Simulation summary

Crystal, System, Functional, Median MFP of heat-carrying phonons [nm], Median speed of heat-carrying phonons [km/s], Median lifetime of heat-carrying phonons [ps]
O4Rh2Zn spinel, at T = 600 K, DFT-r2SCAN, 69, 3.2, 17